compound, symmetry, method, phonon-limited resistivity at 300 K [μΩ cm]
InO4Zn3, "I-42m, tetragonal", DFT-PBEsol, 34.2
HfPd2Ti3, "P4mm, tetragonal", DFT-PBEsol, 20.6
C2SSiV4, "P-6m2, hexagonal", DFT-PBEsol, 31.1
Nb2MoAlC2, P63mc, DFT-PBEsol, 53.9